RuIrZnSn intermetallic (space group No. 216) by r²SCAN → density of states at the Fermi energy 0.26 per eV per atom
strontium yttrium palladium germanide Sr2YPd4Ge3 (space group No. 115) by r²SCAN → ρλ along the worst axis 47.5 ×10⁻¹⁶ Ω m²
TlHg3Sb2Br3 (space group No. 57) by r2SCAN with spin–orbit coupling → SOC-induced valence-band spin splitting 0.00 meV, valence-band spin-splitting constant 0.00 eV Å, CB spin splitting 0.00 meV, coefficient α of the linear-in-k spin splitting in the conduction band 0.00 eV Å
NaZn2(SeO3)2(OH) (space group No. 62) by r²SCAN → electron effective mass along [010] 0.94 mₑ, effective mass of electrons along the crystallographic a axis 1.3 mₑ, electron mass parallel to the c-axis 2.7 mₑ